rhombohedral BaRh2Zn (R-3m, #166); r2SCAN+D3(BJ); formation energy -0.31 eV per atom
orthorhombic Sc3IrGaAl2Ge2 (Amm2, #38); hybrid DFT (HSE06) (remark: doubtful: it includes the strain energy of another functional's geometry); formation energy -0.98 eV per atom
Rb2PdF2I2 (Pmm2); AM05 (remark: doubtful); mean electronic relative permittivity 3.409; long-wavelength refractive index (mean over directions) 1.846
Pb3Ge2Si (P3m1); DFT (r2SCAN); formation energy 0.29 eV per atom